Calculated properties

DFT (r2SCAN) gives CaLaZn2Ga2 (P-3m1, no. 164) an electrons per atom (filled shells, La 5d) of 2.4, a band centre from the Fermi level (filled shells, La 5d) of -1.95 eV, an electrons per atom (filled shells, La 4f) of 0.1, a band centre from the Fermi level (filled shells, La 4f) of -1.24 eV, an electrons per atom (filled shells, Zn 3d) of 9.9 and a band centre from the Fermi level (filled shells, Zn 3d) of -7.23 eV.
DFT (r2SCAN) gives BiIn2WO8 (Cmmm, no. 65) an electrons per atom (filled shells, In 5p) of 0.7, a band centre from the Fermi level (filled shells, In 5p) of -4.34 eV, an electrons per atom (filled shells, W 5d) of 3.0, a band centre from the Fermi level (filled shells, W 5d) of -5.20 eV, an electrons per atom (filled shells, O 2p) of 4.9 and a band centre from the Fermi level (filled shells, O 2p) of -3.37 eV.
DFT (r2SCAN) predicts that La4Au2N (Cmce, no. 64) has an electrons per atom (filled shells, La 5d) of 2.0, a band centre from the Fermi level (filled shells, La 5d) of -1.88 eV, an electrons per atom (filled shells, La 4f) of 0.2, a band centre from the Fermi level (filled shells, La 4f) of -2.19 eV, an electrons per atom (filled shells, Au 5d) of 9.5 and a band centre from the Fermi level (filled shells, Au 5d) of -4.93 eV.
DFT (r2SCAN) gives Cs3BSe3O12 (P21/c, no. 14) an electrons per atom (filled shells, Cs 5p) of 6.0, a band centre from the valence band top (filled shells, Cs 5p) of -5.55 eV, an electrons per atom (filled shells, B 2p) of 1.0, a band centre from the valence band top (filled shells, B 2p) of -6.54 eV, an electrons per atom (filled shells, Se 4p) of 1.5 and a band centre from the valence band top (filled shells, Se 4p) of -5.31 eV.
DFT (r2SCAN) predicts that Nb5VSn2 (P-4m2) has an electrons per atom (filled shells, Nb 4d) of 4.3, a band centre from the Fermi level (filled shells, Nb 4d) of -1.87 eV, an electrons per atom (filled shells, V 3d) of 3.8, a band centre from the Fermi level (filled shells, V 3d) of -1.41 eV, an electrons per atom (filled shells, Sn 5s) of 1.2 and a band centre from the Fermi level (filled shells, Sn 5s) of -8.40 eV.
DFT (r2SCAN) predicts that FePd8Zn2 (Immm, no. 71) has an electrons per atom (filled shells, Fe 3d) of 6.3, a band centre from the Fermi level (filled shells, Fe 3d) of -4.09 eV, an electrons per atom (filled shells, Pd 4d) of 9.4, a band centre from the Fermi level (filled shells, Pd 4d) of -2.58 eV, an electrons per atom (filled shells, Zn 3d) of 10 and a band centre from the Fermi level (filled shells, Zn 3d) of -6.96 eV.
DFT (r2SCAN) gives Cu5Sn (Cmmm, no. 65) an electrons per atom (filled shells, Cu 3d) of 9.8, a band centre from the Fermi level (filled shells, Cu 3d) of -3.23 eV, an electrons per atom (filled shells, Sn 5s) of 1.5, a band centre from the Fermi level (filled shells, Sn 5s) of -8.15 eV, an electrons per atom (filled shells, Sn 5p) of 3.3 and a band centre from the Fermi level (filled shells, Sn 5p) of -4.26 eV.
r2SCAN+U+rVV10 predicts that kapellasite (Cu3Zn(OH)6Cl2) has an electrons per atom (filled shells, Cu 3d) of 9.2, a band centre from the valence band top (filled shells, Cu 3d) of -3.41 eV, an electrons per atom (filled shells, Zn 3d) of 10, a band centre from the valence band top (filled shells, Zn 3d) of -4.38 eV, an electrons per atom (filled shells, O 2p) of 5.1 and a band centre from the valence band top (filled shells, O 2p) of -4.10 eV.
r2SCAN+rVV10 predicts that InSb3S6 (Cmc21, no. 36) has an electrons per atom (filled shells, S 3p) of 4.6 and a band centre from the valence band top (filled shells, S 3p) of -2.35 eV.
DFT (r2SCAN) gives Ba2CuSi2O7 (C2/c, no. 15) an electrons per atom (filled shells, O 2p) of 5.2 and a band centre from the valence band top (filled shells, O 2p) of -2.95 eV.
DFT (r2SCAN) predicts that Mg5RhPd6 (Immm, no. 71) has an electrons per atom (filled shells, Rh 4d) of 8.6, a band centre from the Fermi level (filled shells, Rh 4d) of -1.56 eV, an electrons per atom (filled shells, Pd 4d) of 9.6 and a band centre from the Fermi level (filled shells, Pd 4d) of -2.98 eV.
DFT (r2SCAN) predicts that La2Ni3ZnSi4 (P-4m2) has an electrons per atom (filled shells, Zn 3d) of 9.9, a band centre from the Fermi level (filled shells, Zn 3d) of -7.64 eV, an electrons per atom (filled shells, Si 3p) of 3.1 and a band centre from the Fermi level (filled shells, Si 3p) of -3.19 eV.
r2SCAN+rVV10 gives C6H14N4O6Zn (P-1, no. 2) an electrons per atom (filled shells, N 2p) of 4.2, a band centre from the valence band top (filled shells, N 2p) of -4.81 eV, an electrons per atom (filled shells, H 1s) of 0.5 and a band centre from the valence band top (filled shells, H 1s) of -5.75 eV.
DFT (r2SCAN) predicts that Ti3InO (Pm-3m, no. 221) has an electrons per atom (filled shells, Ti 3d) of 2.9, a band centre from the Fermi level (filled shells, Ti 3d) of -1.79 eV, an electrons per atom (filled shells, In 5s) of 1.2, a band centre from the Fermi level (filled shells, In 5s) of -6.79 eV, an electrons per atom (filled shells, In 5p) of 2.7 and a band centre from the Fermi level (filled shells, In 5p) of -2.74 eV.
DFT (r2SCAN) gives skutterudite Co2Ge3Te3 (R-3) an electrons per atom (filled shells, Te 5s) of 1.8, a band centre from the valence band top (filled shells, Te 5s) of -11.60 eV, an electrons per atom (filled shells, Te 5p) of 4.1 and a band centre from the valence band top (filled shells, Te 5p) of -3.38 eV.
DFT (r2SCAN) gives TiRhPtGa (I-4m2, no. 119) an electrons per atom (filled shells, Ti 3d) of 2.8, a band centre from the Fermi level (filled shells, Ti 3d) of -2.97 eV, an electrons per atom (filled shells, Rh 4d) of 8.3, a band centre from the Fermi level (filled shells, Rh 4d) of -3.26 eV, an electrons per atom (filled shells, Pt 5d) of 8.9 and a band centre from the Fermi level (filled shells, Pt 5d) of -4.57 eV.
DFT (r2SCAN) predicts that HfAgGa2 (P4/mmm, no. 123) has an electrons per atom (filled shells, Hf 5d) of 3.3, a band centre from the Fermi level (filled shells, Hf 5d) of -2.43 eV, an electrons per atom (filled shells, Ag 4d) of 9.7, a band centre from the Fermi level (filled shells, Ag 4d) of -5.43 eV, an electrons per atom (filled shells, Ga 4s) of 1.1 and a band centre from the Fermi level (filled shells, Ga 4s) of -6.68 eV.
DFT (r2SCAN) gives ScZr2Zn (Immm, no. 71) an electrons per atom (filled shells, Sc 3d) of 1.9, a band centre from the Fermi level (filled shells, Sc 3d) of -1.38 eV, an electrons per atom (filled shells, Zr 4d) of 3.3, a band centre from the Fermi level (filled shells, Zr 4d) of -1.51 eV, an electrons per atom (filled shells, Zn 3d) of 9.9 and a band centre from the Fermi level (filled shells, Zn 3d) of -7.35 eV.
r2SCAN+rVV10 gives LaInBr4 (R-3m, no. 166) an electrons per atom (filled shells, Br 4p) of 5.4 and a band centre from the valence band top (filled shells, Br 4p) of -2.45 eV.
DFT (r2SCAN) gives ZrSnTe (I4/mmm, no. 139) an electrons per atom (filled shells, Te 5s) of 1.7, a band centre from the Fermi level (filled shells, Te 5s) of -12.37 eV, an electrons per atom (filled shells, Te 5p) of 4.4 and a band centre from the Fermi level (filled shells, Te 5p) of -4.07 eV.
DFT (r2SCAN) gives La3RuSn2 (Pnma, no. 62) an electrons per atom (filled shells, Sn 5s) of 1.4, a band centre from the Fermi level (filled shells, Sn 5s) of -7.08 eV, an electrons per atom (filled shells, Sn 5p) of 2.9 and a band centre from the Fermi level (filled shells, Sn 5p) of -1.73 eV.
DFT (r2SCAN) gives TaAlGe (F222, no. 22) an electrons per atom (filled shells, Ta 5d) of 4.3, a band centre from the Fermi level (filled shells, Ta 5d) of -2.06 eV, an electrons per atom (filled shells, Al 3p) of 2.1, a band centre from the Fermi level (filled shells, Al 3p) of -3.54 eV, an electrons per atom (filled shells, Ge 4s) of 1.3 and a band centre from the Fermi level (filled shells, Ge 4s) of -8.52 eV.
DFT (r2SCAN) gives ZrPd6In5 (Immm, no. 71) an electrons per atom (filled shells, In 5p) of 2.2 and a band centre from the Fermi level (filled shells, In 5p) of -3.72 eV.
DFT (r2SCAN) gives Ca2Pd2Pt (Immm, no. 71) an electrons per atom (filled shells, Pd 4d) of 9.5, a band centre from the Fermi level (filled shells, Pd 4d) of -2.90 eV, an electrons per atom (filled shells, Pt 5d) of 9.3 and a band centre from the Fermi level (filled shells, Pt 5d) of -2.73 eV.
r2SCAN+rVV10 predicts that La3MgGaSe7 (P63, no. 173) has an electrons per atom (filled shells, Se 4p) of 4.7 and a band centre from the valence band top (filled shells, Se 4p) of -2.07 eV.
DFT (r2SCAN) gives Ca10VO4(PO4)5F2 (Pm, no. 6) an electrons per atom (filled shells, V 3d) of 3.0, a band centre from the valence band top (filled shells, V 3d) of -3.02 eV, an electrons per atom (filled shells, P 3p) of 1.0, a band centre from the valence band top (filled shells, P 3p) of -4.62 eV, an electrons per atom (filled shells, O 2p) of 5.1 and a band centre from the valence band top (filled shells, O 2p) of -2.21 eV.
r2SCAN+U predicts that Na4Co3PaO8 (C2/m) has an electrons per atom (filled shells, O 2p) of 5.0 and a band centre from the valence band top (filled shells, O 2p) of -2.72 eV.
r2SCAN+U gives BaNiRuO6 (C2, no. 5) an electrons per atom (filled shells, Ba 5p) of 5.9, a band centre from the valence band top (filled shells, Ba 5p) of -10.88 eV, an electrons per atom (filled shells, Ni 3d) of 8.0, a band centre from the valence band top (filled shells, Ni 3d) of -3.42 eV, an electrons per atom (filled shells, Ru 4d) of 5.3 and a band centre from the valence band top (filled shells, Ru 4d) of -5.31 eV.
r2SCAN+rVV10 gives Sr3CeTh2As6 (C2/m, no. 12) an electrons per atom (filled shells, Ce 5d) of 2.2, an electrons per atom (filled shells, Ce 4f) of 1.0, a band centre from the valence band top (filled shells, Ce 4f) of -0.54 eV, an electrons per atom (filled shells, Th 6d) of 2.5, an electrons per atom (filled shells, Th 5f) of 0.5 and a band centre from the valence band top (filled shells, Th 5f) of -0.82 eV.
r2SCAN+U predicts that FrLiWO4 (I-4, no. 82) has an electrons per atom (filled shells, W 5d) of 3.2, a band centre from the valence band top (filled shells, W 5d) of -2.94 eV, an electrons per atom (filled shells, O 2p) of 4.9 and a band centre from the valence band top (filled shells, O 2p) of -1.49 eV.
r2SCAN+rVV10 predicts that BaLaPt2Sb2 (P-3m1, no. 164) has an electrons per atom (filled shells, Ba 5p) of 6.0, a band centre from the Fermi level (filled shells, Ba 5p) of -13.42 eV, an electrons per atom (filled shells, La 5d) of 1.9, a band centre from the Fermi level (filled shells, La 5d) of -2.63 eV, an electrons per atom (filled shells, La 4f) of 0.2 and a band centre from the Fermi level (filled shells, La 4f) of -1.69 eV.
r2SCAN+rVV10 predicts that RbK2SbBr8 (P-1) has an electrons per atom (filled shells, Sb 5p) of 2.4, an electrons per atom (filled shells, Br 4p) of 5.4 and a band centre from the valence band top (filled shells, Br 4p) of -1.64 eV.